According to PBEsol ΔSCF on r2SCAN+rVV10 geometries, a surface F atom (bonded to 2 Hf; 1.4 Å below the adsorbate-free surface's top heavy atom) beside intact adsorbed Hf(NEtMe)4 on fluorinated monoclinic HfO₂(1̄11) surface (18.3 F/nm²) (coverage 0.76 per nm²) (remark: its lab check passed, but had no case like this; the surface is metastable, as it has a lower form; a bond of the surface opens) has a F 1s core ionization energy (relative to the vacuum level of the surface with no adsorbate, calibrated using one experimental peak) of 692.76 eV.
At the PBEsol ΔSCF on r2SCAN+rVV10 geometries level, an F atom (bonded to H, and to Zr of the surface; donating an H bond to O) of intact adsorbed HF on clean m-ZrO₂(1̄11) (coverage 0.75 per nm²) (remark: its lab check passed, but had no case like this; at best metastable, as a reacted form is lower) shows a F 1s core ionization energy (relative to the vacuum level of the surface with no adsorbate, calibrated using one experimental peak) of 690.95 eV.